[DFT-LDA] GeBi3SbSe7 (P3m1, No. 156), neutral antimony on the selenium site (site 5 of 7), 36-atom cell, from the pure elements (remark: doubtful: it includes the strain energy of another functional's geometry): formation enthalpy = 1.55 eV
[PBE+D4] CaF2 (I4/mmm), neutral F vacancy, under +1% of biaxial strain in the (001) plane, 24-atom cell, Ca-rich (remark: doubtful: it includes the strain energy of another functional's geometry): formation enthalpy = 0.83 eV